Calculated properties

| Formula | Symmetry | Case | Functional | Computed bandgap energy [eV] | expt. |
|---|---|---|---|---|---|
| AsNbRu | F-43m | - | HSE06 | 1.04 | - |
| YAuZn | Pnma | - | PBEsol | 0.00 | - |
| C3HSe | Cmcm | start: r²SCAN | GW (G0W0 from r²SCAN) | 2.86 | - |
| gurimite (barium orthovanadate) | - | - | HSE06 | 5.39 | optical gap = 4.0 eV (rhombohedral, fundamental absorption boundary, optical absorption) |